Calculated properties

formula & system & functional & remark & min. Co-Co bond distance [Å] & largest bond length d(Co–Co) [Å] & bond length between surface Co and adsorbate Cl [Å] \\
\hline
adsorbate-free Co (0001) facet & surface Co atom (bonded to 9 Co, and to Cl of the adsorbate; 0.1 Å above the adsorbate-free surface's top heavy atom; one of 8 alike) beside the adsorbed product of the step TaCl5 → TaCl4* + Cl*, coverage 1.19 per nm² & r²SCAN+rVV10 & the product may have lower forms & 2.41 & 2.48 & 2.57 \\